Q: What does LAK with a full core hole on r²SCAN geometries give for an O atom (neighbours Ga at 1.83 Å (which has 4 O), Ga at 1.89 Å (4 O), Zn at 1.92 Å (4 O); 2.41 Å from the defect) at an O vacancy (charge 0; the missing O was bonded to 3 Ga; nearest metals Ga at 1.5 Å, Ga at 1.7 Å, Ga at 2.6 Å, Ga at 3.4 Å and Zn at 3.4 Å) in amorphous In-Ga-Zn oxide (In:Ga:Zn = 1:2:1) (1 eV broadening, energy scale calibrated to ZnO's measured peak) (remark: not checked against measurements; a learned potential made the glass)?
A: The O K-edge absorption intensity at the top of peak 1 of 3 (as a cross section) is 1.30 Mb, the O K-edge XAS intensity at the top of peak 2 of 3 (as a cross section) is 0.67 Mb and the O K-edge XANES intensity at the top of peak 3 of 3 (as a cross section) is 0.39 Mb.

Task: estimate the r²SCAN ΔSCF on r²SCAN+rVV10 geometries result for a C atom (in C10H24MoN3; bonded to N and 3 C; one of 2 alike) of reacted Mo(NtBu)2(NMe2)2 (split into C10H24MoN3 (on Mo) and C2H6N (on Mo)) on Mo(110) (clean surface) (0.65 nm⁻² coverage) (remark: its lab check passed, but had no case like this; other products may be lower).
Answer: binding energy of the C 1s photoemission line (zero at the Fermi level, calibrated using one measured line) 286.20 eV

Q: What does r²SCAN+rVV10 give for methoxo(methyl)bis(methylcyclopentadienyl)hafnium adsorbed on a full inhibitor layer of pyridine (bound by pyridine → C5H4N* + ½ H2; 4.7 per nm²), less one molecule per cell, on bare Cu(111) slab (supercell area of 1.48 nm²) (remark: not checked against measurements)?
A: The energy of molecular adsorption, with negative values meaning bound is -1.01 eV.

Task: estimate the HSE06 on r²SCAN geometries result for an O atom (of a hydroxyl; neighbours Zn at 1.99 Å (which has 4 O), In at 2.19 Å (4 O); H at 0.968 Å; 0.97 Å from the defect) at interstitial H (charge -1; as a hydroxyl; nearest metals In at 2.6 Å, Zn at 2.6 Å, Ga at 3.0 Å, Ga at 3.0 Å and Ga at 3.1 Å) in amorphous InGaZnO4 of low density (5.24 g/cm³) (remark: such values missed their lab check; a learned potential made the glass; metals trap two of the electrons, and in HSE06 such forms are almost never as stable as charge +1).
Answer: nuclear quadrupole coupling constant C_Q of ¹⁷O -6.54 MHz and EFG tensor asymmetry 0.64

Q: What does HSE06-D3//r²SCAN+rVV10 give for PhSH adsorbed on hydroxylated anatase TiO2(001), with 4.7 terminal OH per nm² (0.78 intact molecules per nm²) (remark: not checked against measurements; the real surface's reconstruction is left out)?
A: The E_ad (negative values indicate attraction to the surface) is -1.00 eV.

Q: What does ωB97M-V//ωB97X-D3(BJ) give for the gas-phase dissociation Ru(acac)(CO)2 → Ru(CO)2 + acac (acac: acetylacetonato) (remark: not checked against measurements)?
A: The D_0 is 4.40 eV.

Task: estimate the r²SCAN result for a free-standing 1.19 nm thick (111) film of Ag (Fm-3m) (5 atomic layers, 300 K, current along [10-1]) (remark: not checked against measurements).
Answer: ballistic conductance per unit width 14.1 G₀/nm, conductance per unit cross-section in the ballistic limit 0.922 ×10¹⁵ S/m², (G_bal/A)/(G_bal/A)_bulk 1.02 and conductivity ratio σ/σ_bulk assuming equal, constant relaxation times 0.976

Task: estimate the HISS result for the carbon interstitial (Cᵢ) in alpha-Al₂O₃ (R3̄c, rhombohedral) (N↑ − N↓ equivalent to 1 μB at q = -1 and 0 μB at q = -2) (remark: this method missed its lab check).
Answer: trap level E_t − E_v (−/2−) 6.14 eV and trap depth E_c − E_t (−/2−) 3.31 eV

Q: What does PBEsol on HSE06 geometries give for a pair made of a nitrogen substitutional on oxygen and a copper substitutional on zinc (N_O–Cu_Zn) in B4 ZnO (charge +2, spin 1, about Cs symmetry, nucleus: O with 4 Zn at 1.94 to 1.97 Å, 2.89 Å from the atom with the most spin, mean of 2 alike)?
A: The ¹⁷O A_iso is -5.13 MHz, the uniaxial hyperfine constant b of the oxygen-17 nucleus (A∥ = a + 2b) is -1.67 MHz, the C_Q(¹⁷O) is 0.58 MHz and the Voronoi spin population of the atom is 0.021 electrons.

Q: What does r²SCAN give for regular In-O bond near the a-Al₂O₃/a-InGaZnO₄ interface (3.3 Å into the amorphous InGaZnO4 from interface 2, total charge 0, reaction: In-O + HF → In-F + H-O) (remark: one path at one site in one model; the start was held apart, and is no minimum; the start is hardly a minimum; the path dips below its start; not checked against measurements)?
A: The relative energy of the initial state (zero: separated neutral site and HF gas molecule) is -0.11 eV.

Q: What does rev-vdW-DF2 give for the reaction Ni(tmeda)Cl2* → NiCl2* + tmeda* on Ni-terminated δ-Ni2Si(100) (axes b < a < c) (tmeda: tetramethylethylenediamine) (remark: this method missed its lab check; the path may rise further; only an estimate, as no saddle converged)?
A: The transition-state energy relative to the adsorbed reactant is 0.23 eV and the E_TS − E(gas-phase reactant) is -2.36 eV.

Q: What does RPBE on r²SCAN geometries give for dissolved Zn in TiSi2 (Fddd) (rich limits set by the pure elements or spontaneous vacancies, ignoring other compounds) (remark: the same calculation in r2SCAN missed its lab check)?
A: The equilibrium activation energy for diffusion by the Si vacancy mechanism, relative to its most stable site (Ti-rich limit) is 2.20 eV and the equilibrium activation energy for diffusion by the Si vacancy mechanism, relative to its most stable site (Si-rich limit) is 2.98 eV.